{"formula": "KNa2POS3", "sg": "Cm, no. 8", "case": "pressurized to 1 GPa", "xc": "DFT-PBEsol", "volume [Å3/atom]": 21}
{"formula": "ScHfW4", "sg": "F-43m, no. 216", "xc": "mBEEF", "volume [Å3/atom]": 18}
{"formula": "SrCuZn2In", "sg": "Imm2, no. 44", "xc": "AM05", "volume [Å3/atom]": 21}
{"formula": "Cd2HgBe2Se5", "sg": "R3m, no. 160", "xc": "DFT-HSE06", "volume [Å3/atom]": 24}
{"formula": "MgZnSi2Sb4", "sg": "I-4", "xc": "DFT-r2SCAN", "volume [Å3/atom]": 29}
{"formula": "Ca3CdO4", "sg": "Pmmm", "xc": "vdW-DF2", "volume [Å3/atom]": 15}
{"formula": "Hf2Al", "sg": "I4/mcm, no. 140", "xc": "OFR2", "volume [Å3/atom]": 20}
{"formula": "CsPbAlCl6", "sg": "P312, no. 149", "xc": "DFT-r2SCAN", "volume [Å3/atom]": 35}
{"formula": "Ac2SeSBr2", "sg": "P-4m2, no. 115", "case": "(001) in-plane biaxial strain of +1%", "xc": "DFT-PBEsol", "volume [Å3/atom]": 32}
{"formula": "ordered Na0.5Li0.5CsS", "sg": "C2/m, no. 12", "xc": "PET-OMAD-S (machine-learned potential)", "volume [Å3/atom]": 32}
{"formula": "Sc6Al2NO", "sg": "Fm-3m, no. 225", "xc": "TM", "volume [Å3/atom]": 17}
{"formula": "La4Y2O9", "sg": "P-3m1, no. 164", "xc": "DFT-HSE06", "volume [Å3/atom]": 15}
{"formula": "Y2O2Te", "sg": "I4/mmm, no. 139", "case": "(110) in-plane biaxial strain of +0.8%", "xc": "PET-OMAD-S (machine-learned potential)", "volume [Å3/atom]": 19}
{"formula": "TiPdCuGa", "sg": "F-43m", "xc": "DFT-PBEsol", "volume [Å3/atom]": 14}
{"formula": "RaAg2Cl6", "sg": "Immm, no. 71", "xc": "DFT-r2SCAN", "volume [Å3/atom]": 28}
{"formula": "ScW", "sg": "P4/nmm, no. 129", "xc": "DFT-r2SCAN", "volume [Å3/atom]": 20}
{"formula": "ordered ZrNb0.5Ta0.5N2", "sg": "Pmm2, no. 25", "xc": "DFT-r2SCAN", "volume [Å3/atom]": 11}
{"formula": "ordered Mg0.25Cd0.25Zn0.5S", "sg": "Amm2, no. 38", "xc": "MACE-MPA-0+D3(BJ) (machine-learned potential)", "volume [Å3/atom]": 22}
{"formula": "Ca3La2", "sg": "R-3m, no. 166", "case": "pressurized to 6 GPa", "xc": "DFT-r2SCAN", "volume [Å3/atom]": 33}
{"formula": "Na2Bi2O2SSe", "sg": "P4mm, no. 99", "case": "uniaxial [001] strain of +1.5%", "xc": "r²SCAN+D4", "volume [Å3/atom]": 19}
{"formula": "antiperovskite Mg3NSb", "xc": "MACE-MPA-0+D3(BJ) (machine-learned potential)", "volume [Å3/atom]": 16}
{"formula": "ordered Ba0.75Ca0.25Se", "sg": "Cmmm, no. 65", "xc": "PET-OMAD-S (machine-learned potential)", "volume [Å3/atom]": 33}
{"formula": "LaAgZnAl2", "sg": "I-4m2, no. 119", "xc": "BLYP", "volume [Å3/atom]": 22}
{"formula": "Au3Cu2In", "sg": "P-6m2, no. 187", "xc": "DFT-PBEsol", "volume [Å3/atom]": 16}